Simulation summary

Task: estimate the r²SCAN+rVV10 result for polar orthorhombic Hf0.5Zr0.5O2 whose cation sites are 6.25% La and 6.25% Gd, with 3.12% of the O sites vacant to compensate (σ = 0, single SQS configuration, Hf14Zr14La2Gd2O62).
Answer: mean Born effective charge of La 4.27 e, mean Born effective charge of Hf 5.18 e, mean Born effective charge of Zr 5.28 e, mean Born effective charge of Gd 3.99 e and mean Born effective charge of O -2.63 e